According to r2SCAN, Sr16Sc31InO64 in Cm, monoclinic has a ρ_calc of 4.63 g/cm³, a decomposition energy ΔEd (compound minus competing phases) of 33 meV atom⁻¹ and an E_coh of 6.59 eV/atom. According to r2SCAN+rVV10, BaIr in R-3m, rhombohedral has a ρ_calc of 7.70 g/cm³, a decomposition energy ΔEd (compound minus competing phases) of 37 meV atom⁻¹, an E_coh of 5.16 eV/atom and a DOS at EF of 0.67 per eV per atom.